First-principles data

According to MACE-MPA-0 (machine-learned potential), Pt2Ti2SSe7 (space group P3m1, no. 156) (remark: doubtful: it includes the strain energy of another functional's geometry) has a formation energy of -0.7 eV/atom. According to LAK, GeSc4Te7 (space group P-3m1, no. 164) has a hole mass (harmonic mean over directions) of 0.409 m_e.